Computed values

Br-passivated 2×1 Si(100) surface with each dimer atom capped by a single Br, one impact of a neutral 25 eV Ar atom, incident along the normal, aimed at a point 0.1 Å from the highest Si atom, on a line that passes 0.77 Å from Br 2.1 Å above the top and 0.10 Å from Si at the top, slab at 0 K; r2SCAN molecular dynamics (remark: not checked against measurements; one trajectory, not a mean); kinetic energy of the reflected Ar 4.70 eV; share of its energy that the reflected Ar keeps 18.8 %; exit angle of the reflected Ar (from the normal) 28 degrees; scattering angle of the reflected Ar (from its incident direction) 152 degrees